DFT results

bare ruthenium(0001), reaction Ir(MeCp)(chd) → Ir(MeCp)* + chd* (Ir(MeCp)(chd) = (1,3-cyclohexadiene)(methylcyclopentadienyl)iridium), 1.01 nm² cell, gas at 10 Pa by transition-state theory on rev-vdW-DF2//r2SCAN+rVV10 (remark: this method missed its lab check on sticking probabilities; crowded by its periodic images; the adsorbed molecule has a nearly broken bond; the saddle covers only part of the step; with estimated vibrations) => log10 of the net rate per site in s⁻¹ at 150 °C, ignoring competing reactions -3.2, log10 of the net rate per site in s⁻¹ at 250 °C, ignoring competing reactions 0.2, log10 of the net rate per site in s⁻¹ at 350 °C, ignoring competing reactions 2.4, log10 of the net rate per site in s⁻¹ at 450 °C, ignoring competing reactions 3.7
amorphous HfO2 with 6.7 OH/nm², reaction Hf(NMe2)4 → HfC8H24N4(H)* (in which the surface's O-H bond parts, with what it took from the surface in brackets; Hf(NMe2)4 = tetrakis(dimethylamido)hafnium) at a full inhibitor layer of p-toluidine (bound by toluidine + OH* → C7H8N* + H2O; 4.2 per nm²), 1.19 nm² cell, gas at 10 Pa by transition-state theory on HSE06-D3(BJ)//r2SCAN+rVV10 (remark: not checked against measurements; a higher saddle may lie on the way; a product has no bond to the surface, and might desorb; one patch of a glass that a learned potential made; other bonds change too; the product can fall back, so it assumes a further step that takes 1 s; with estimated vibrations) => log10 of the net rate per site in s⁻¹ at 150 °C, ignoring competing reactions -36.4, log10 of the net rate per site in s⁻¹ at 250 °C, ignoring competing reactions -30.5, log10 of the net rate per site in s⁻¹ at 350 °C, ignoring competing reactions -27.3
bare (100) face of TiN, reaction [CHO2]* + Mo(CO)6 → [CHO2]Mo(CO)5* + CO at a full inhibitor layer of HCOOH (bound by HCOOH → CHO2* + ½ H2; 5.6 per nm²), less one molecule per cell,, 1.78 nm² cell, gas at 10 Pa by transition-state theory on rev-vdW-DF2//r2SCAN+rVV10 (remark: not checked against measurements; from a constrained structure, not a true saddle; its electronic state is in doubt; with estimated vibrations) => log10 of the net rate per site in s⁻¹ at 150 °C, ignoring competing reactions -13.2, log10 of the net rate per site in s⁻¹ at 250 °C, ignoring competing reactions -11.1, log10 of the net rate per site in s⁻¹ at 350 °C, ignoring competing reactions -9.6
bare molybdenum(110), reaction MoF6 → MoF5* + F* at a full inhibitor layer of 3-hexyne (bound by hexyne → C6H9* + ½ H2; 3.3 per nm²), 1.54 nm² cell, gas at 10 Pa by transition-state theory on r2SCAN+rVV10 (remark: not checked against measurements; from a constrained structure, not a true saddle; the adsorbed precursor is ionized, so this holds only at about one per cell; the product can fall back, so it assumes a further step that takes 1 s; the rate leaves out the wait in a deeper state, so may be far too fast; the top may be a constrained point on the way into the layer; with estimated vibrations) => log10 of the net rate per site in s⁻¹ at 250 °C, ignoring competing reactions 4.2, log10 of the net rate per site in s⁻¹ at 400 °C, ignoring competing reactions 4.1, log10 of the net rate per site in s⁻¹ at 550 °C, ignoring competing reactions 2.3
bare copper(111), reaction Ru(acac)2(CO)2 → Ru(acac)(CO)2* + acac* (Ru(acac)2(CO)2 = bis(acetylacetonato)dicarbonylruthenium) at a full inhibitor layer of butanethiol (bound by BuSH → C4H9S* + ½ H2; 6.1 per nm²), 1.48 nm² cell, gas at 10 Pa by transition-state theory on optB88-vdW//r2SCAN+rVV10 (remark: not checked against measurements; a surface atom is drawn up, over an unknown barrier; from a constrained structure, not a true saddle; its electronic state is in doubt; the final products' energy is unknown; with estimated vibrations) => log10 of the net rate per site in s⁻¹ at 150 °C, ignoring competing reactions -25.7, log10 of the net rate per site in s⁻¹ at 250 °C, ignoring competing reactions -21.2, log10 of the net rate per site in s⁻¹ at 350 °C, ignoring competing reactions -18.1
amorphous Al2O3 with 7.2 OH/nm², reaction O-[C3H9Si]* + ZnEt2 → O-ZnEt* + [C3H9Si]Et (ZnEt2 = diethylzinc) at a full inhibitor layer of (dimethylamino)trimethylsilane (bound by SiMe3(NMe2) + H* → SiC3H9* + C2H7N; 2.7 per nm²), 1.11 nm² cell, gas at 10 Pa by transition-state theory on HSE06-D3(BJ)//r2SCAN+rVV10 (remark: not checked against measurements; one patch of a glass that a learned potential made; the slab has a lower form; with estimated vibrations) => log10 of the net rate per site in s⁻¹ at 150 °C, ignoring competing reactions -16.0, log10 of the net rate per site in s⁻¹ at 250 °C, ignoring competing reactions -13.1, log10 of the net rate per site in s⁻¹ at 350 °C, ignoring competing reactions -11.1
amorphous SiO2 with 4.1 OH/nm², reaction [C7H5O2]* + Ru(tmm)(CO)3 → [C7H5O2]Ru(tmm)(CO)2* + CO (Ru(tmm)(CO)3 = tricarbonyl(trimethylenemethane)ruthenium) at a full inhibitor layer of benzoic acid (bound by PhCOOH + OH* → C7H5O2* + H2O; 3.4 per nm²), 1.45 nm² cell, gas at 10 Pa by transition-state theory on r2SCAN+rVV10 (remark: not checked against measurements; one patch of a glass that a learned potential made; the slab has a lower form; with estimated vibrations) => log10 of the net rate per site in s⁻¹ at 150 °C, ignoring competing reactions -18.6, log10 of the net rate per site in s⁻¹ at 250 °C, ignoring competing reactions -15.4, log10 of the net rate per site in s⁻¹ at 350 °C, ignoring competing reactions -13.2
bare W(110), reaction [C6H5O3P]H* + Hf(NMe2)4 → [C6H5O3P]Hf(NMe2)3* + HNMe2 (Hf(NMe2)4 = tetrakis(dimethylamido)hafnium) at a full inhibitor layer of phenylphosphonic acid (bound by PhPO3H2 → PC6H6O3* + ½ H2; 2.0 per nm²), 1.48 nm² cell, gas at 10 Pa by transition-state theory on rev-vdW-DF2//r2SCAN+rVV10 (remark: not checked against measurements; an upper limit; other bonds change too; with estimated vibrations) => log10 of the net rate per site in s⁻¹ at 150 °C, ignoring competing reactions 4.1, log10 of the net rate per site in s⁻¹ at 250 °C, ignoring competing reactions 4.1, log10 of the net rate per site in s⁻¹ at 350 °C, ignoring competing reactions 4.0
H-terminated 4H-SiC(0001) (one H per surface Si atom), reaction Si-H* + Ru(tmm)(CO)3 → Si-Ru(CO)3(tmm·H)* (Ru(tmm)(CO)3 = tricarbonyl(trimethylenemethane)ruthenium), 0.98 nm² cell, gas at 10 Pa by transition-state theory on r2SCAN+rVV10 (remark: this method missed its lab check on sticking probabilities; on the hexagonally stacked one of this polytype's two terraces; the product can fall back, so it assumes a further step that takes 1 s; with estimated vibrations) => log10 of the net rate per site in s⁻¹ at 150 °C, ignoring competing reactions -22.2, log10 of the net rate per site in s⁻¹ at 250 °C, ignoring competing reactions -18.0, log10 of the net rate per site in s⁻¹ at 350 °C, ignoring competing reactions -15.2, log10 of the net rate per site in s⁻¹ at 450 °C, ignoring competing reactions -13.8
Si(100)-(2×1), with one H on each dimer atom, carrying the product of Ru(dmbd)(CO)3 → Ru(dmbd)(CO)2* + CO, reaction Ru(dmbd)(CO)2* + H2 → RuH(CO)2(dmbd·H)* (and then RuC8H12O2 leaves to the gas), 1.18 nm² cell, gas at 10 Pa by transition-state theory on r2SCAN+rVV10 (remark: not checked against measurements; an approximate top, which may be no true saddle; an upper limit) => log10 of the net rate per site in s⁻¹ at 150 °C, ignoring competing reactions -11.0, log10 of the net rate per site in s⁻¹ at 250 °C, ignoring competing reactions -7.9, log10 of the net rate per site in s⁻¹ at 350 °C, ignoring competing reactions -5.8, log10 of the net rate per site in s⁻¹ at 450 °C, ignoring competing reactions -4.3